Simulation summary

[HSE06] Pd5Sn (space group R32), (10-10) surface, 8.3 Å film (remark: doubtful): electronic DOS in a window of about ±0.2 eV centered on the Fermi energy = 0.497 states/eV per atom
[r2SCAN] Y₃Co₂ (space group P3̄m1), (0001) surface, 11.6 Å thick film: electron work function = 2.53 eV
[HSE06] CsRbAs3 (space group Fmmm): lattice constant a = 9.277 Å, lattice parameter b = 10.35 Å, cell parameter along the c axis = 16.23 Å, density ρ = 3.780 g cm⁻³, average nearest-neighbor distance ⟨d_NN⟩ = 2.920 Å, mean interatomic distance between rubidium and its 10 nearest neighbouring atoms = 3.666 Å
[r2SCAN+D3(BJ)] Zr₂TiSe₃Te₃ (space group P3m1), substitutional P on the Se site (site 3 of 3), sublattice concentration 1/12: lattice constant a = 3.808 Å, cell parameter along the c axis = 19.00 Å, avg. dopant–NN distance (3 neighbors) = 2.563 Å, change in average atomic volume = -1.780 %